crystal & space group & theory & calculated band gap with spin-orbit coupling [eV] \\
\hline
Hf2CoCuGe2 & P3m1 & HSE06 & 0.00 \\
GaNiRhTa & I-4m2, tetragonal & r²SCAN & 0.00 \\
La2RuOsP2O2 & P-4m2 & HSE06 & 0.00 \\
Ag3Ba2Te4 & Cmce, orthorhombic & HSE06 & 0.00 \\